Calculated properties

Compound  Symmetry  Case  Functional  Remark  Result
FeGe2TaO6  Fm-3m  -  DFT-PBE  doubtful  electronic density of states near the Fermi level (within about 0.4 eV) 0.296 states/eV per atom; electron spin polarization in an energy window around E_F -94.25 %
(010) RhSi surface  P2_1/c  4.6 Å slab  DFT-PBE  -  electronic density of states near the Fermi level (within about 0.4 eV) 0.396 states/eV per atom